Computed values

Compound  Symmetry  System  Theory  Remark  Result
Ir4Fe3Cr  I4/mmm, no. 139  (100) facet, film thickness 3.7 Å  DFT-LDA  doubtful  D(E) averaged from about 0.2 eV below to about 0.2 eV above E_F 1.284 states/eV per atom; spin polarization ratio near the Fermi energy -7.13 %; largest atomic spin magnetic moment 2.631 Bohr magnetons
CoCeC2  Cc, no. 9  -  r²SCAN+rVV10  -  D(E) averaged from about 0.2 eV below to about 0.2 eV above E_F 1.442 states/eV per atom
hexagonal VSi2  -  (11-20) facet, film thickness 7.6 Å  GGA-PBEsol  -  D(E) averaged from about 0.2 eV below to about 0.2 eV above E_F 0.724 states/eV per atom
Cu3Au2Pt2  P-1, no. 2  (010) facet, film thickness 10.7 Å  HSE  -  D(E) averaged from about 0.2 eV below to about 0.2 eV above E_F 0.285 states/eV per atom
SnAu3Ag  C2/c, no. 15  (110) facet, film thickness 9.1 Å  optB88-vdW  -  D(E) averaged from about 0.2 eV below to about 0.2 eV above E_F 0.260 states/eV per atom
Pt4Sr2Si3  I-4m2, no. 119  -  r²SCAN  -  D(E) averaged from about 0.2 eV below to about 0.2 eV above E_F 0.564 states/eV per atom
Ag4Pd3  Immm, no. 71  -  HSE  -  D(E) averaged from about 0.2 eV below to about 0.2 eV above E_F 0.220 states/eV per atom
AlIrLa  P-62m, no. 189  -  GGA-PBEsol  -  D(E) averaged from about 0.2 eV below to about 0.2 eV above E_F 0.715 states/eV per atom; arithmetic mean of the Voigt and Reuss shear moduli 35.93 GPa; aggregate Young's modulus Y (VRH) 97.34 GPa; C11 140.1 GPa; C12 79.80 GPa; C13 101.6 GPa